{"compound": "TaCu2Al", "space_group": "No. 194", "method": "r²SCAN", "formation energy from the elements [eV per atom]": -0.05}
{"compound": "Cd2Zn2SeTe3", "space_group": "P3m1", "method": "WC", "remark": "doubtful: it includes the strain energy of another functional's geometry", "formation energy from the elements [eV per atom]": -0.38}
{"compound": "TiTaRu2Ga4", "space_group": "No. 99", "method": "PBEsol", "formation energy from the elements [eV per atom]": -0.29}
{"compound": "MoPtAgAl", "space_group": "F-43m", "method": "HSE06", "formation energy from the elements [eV per atom]": 0.01}